Calculated properties

| formula | system | method | remark | result |
|---|---|---|---|---|
| OH-terminated amorphous Al2O3 (7.2 OH nm⁻²) | reaction C2H3O2* + H* → AcOH at a full inhibitor layer of acetic acid (bound by AcOH + OH* → C2H3O2* + H2O; 5.4 per nm²), surface cell area 1.11 nm² | rev-vdW-DF2//r2SCAN+rVV10 | r2SCAN+rVV10 missed its lab check on layers' densities and losses; one patch of a glass that a learned potential made; other bonds change too; the slab has a lower form | reaction energy with products at infinite separation 1.57 eV; desorption energy of the gaseous by-product 0.34 eV |
| one Zr atom on a perfect, vacancy-free 1T-TiS2 ML sheet (freestanding) | - | RPBE on r2SCAN+rVV10 geometries | the same calculation in r2SCAN+rVV10 missed its lab check | binding energy at the most stable site, relative to the free atom (positive = bound) 6.16 eV; energy at the penetration transition state, referenced to the free atom -4.61 eV |
| an O vacancy near the interface of amorphous SiO2 on amorphous InGaZnO4 | 4.3 Å into the amorphous InGaZnO4 from interface 2, at a site bonded to 4 Zn | HSE06 | one site in one model; this method missed its lab check | isotropic hyperfine coupling constant A_iso of the 67Zn nucleus with the most spin density, charge state +1 242.5 MHz |
| CH3C_ads → CH2C_ads + H_ads on aluminum-terminated Al3Ta(110) | - | rev-vdW-DF2 | - | breaking C-H bond distance at the TS 1.58 angstrom; magnitude of the TS imaginary frequency with the slab atoms held fixed 658 cm^-1; zero-point energy correction to the forward activation energy -0.14 eV |
| Ir(111)-(2×2) with 0.25 ML of O in fcc sites | C atom (bonded to H, 2 C and Ir; one of 7 alike) of intact adsorbed (1,3-cyclohexadiene)(methylcyclopentadienyl)iridium, areal coverage of 0.98 per square nanometer | RPBE ΔSCF on r2SCAN+rVV10 geometries | its lab check passed, but had no case like this | C 1s core-electron binding energy (CEBE) from E_F on a scale anchored to one measured line 284.73 eV |
| bare Ge(100), with buckled dimers (p(2×2)) | Si atom (in Cl3Si; bonded to 3 Cl, and to Ge of the surface) of reacted SiCl4 (split into Cl3Si (on Ge) and Cl (on Ge)), coverage 0.78 per nm² | HSE06 ΔSCF on r2SCAN+rVV10 geometries | its lab check passed, but had no case like this; other products may be lower | silicon 2p3/2 ionisation energy referred to the adsorbate-free surface's vacuum level after calibration against a single measured line 107.14 eV |
| Ca/Hf co-substituted wurtzite AlN with cation-site fractions of 8.33% Ca and 8.33% Hf | (0001)-oriented film at +3% biaxial strain, single Al40Ca4Hf4N48 special quasirandom structure, monodomain | r2SCAN+rVV10 | not checked against measurements | elastic stiffness C11 293 GPa; elastic stiffness C12 109 GPa; elastic stiffness C13 112 GPa; elastic stiffness C33 218 GPa; elastic stiffness C44 115 GPa |
| interstitial C at the coincidence interface of tetragonal MoSi2(110) with Ru(0001) | preferred site, one solute per 1.24 nm², interface cell of 7:19 surface cells, relative rotation 4.2°, strain applied to Ru 1.6% and 1.3% | r2SCAN | an idealized interface, with no sites tried inside the Ru | minimum C-Ru distance from the solute 1.94 angstrom; minimum C-Si distance from the solute 1.96 angstrom; minimum C-Mo distance from the solute 2.08 angstrom; Bader charge of the C solute -1.29 e; V_Voronoi of the C solute 8.8 Å³ |
| H_i in an W(110)/a-Al2O3/W(110) stack | 1.1 Å from the outermost atomic plane of the electrode at interface 1, 8.8×10¹³ cm⁻² | PBEsol | one site in one model; another form of the defect shifts it differently; only its sign was checked against measurements | change in electron barrier height, ΔΦ_B,n (positive = higher EWF) -0.14 eV |
| the gas-phase dissociative ionization e⁻ + ZrCl2(NEtMe) → ZrCl(NEtMe)⁺ (rearranged) + Cl + 2 e⁻ | - | r2SCAN-D4//ωB97X-D3(BJ) | not checked against measurements | 0 K thermochemical threshold energy 11.23 eV |
| reaction PO(OH)2⁺(g) → PO(OH)⁺(g) + OH(g) | - | ωB97M-V//ωB97X-D3(BJ) | not checked against measurements | dissociation energy (T = 0 K) 5.21 eV |
| polar orthorhombic (Pca21) HfO2 with Sr on 3.12% of the cation sites and compensating vacancies on 1.56% of the O sites | (001) film at +1% biaxial strain, one quasi-random Hf31SrO63 cell, uniform polarization reversal through the tetragonal structure | r2SCAN+rVV10 | the tetragonal structure is no minimum here, so the path may pass by others | transition-state volume per cation 33.86 Å³; calculated band-gap energy (at the transition state) 4.39 eV |